First-principles data

r2SCAN+rVV10 gives substitutional W on the vanadium site (site 1 of 4) in V₂O₃F₃ in P1 (1 in 12) (remark: doubtful: it includes the strain energy of another functional's geometry) a substitution energy of 0.66 eV.
DFT-PBEsol gives substitutional Li on the Nb site in NbRh in P4/mmm (1 in 16) (remark: doubtful) a substitution energy of 0.83 eV.
DFT-PBEsol predicts that substitutional Ca on the Sr site (next to 6 Au and 12 Pd) in Sr₂Pd₅Au₅ in Pmmm (1 in 4) has a substitution energy of 0.18 eV.
MACE-MPA-0 (machine-learned potential) gives substitutional Co on the Ge site in Ti₅Ge₃ in P6₃/mcm (1 in 12) a substitution energy of 1.44 eV.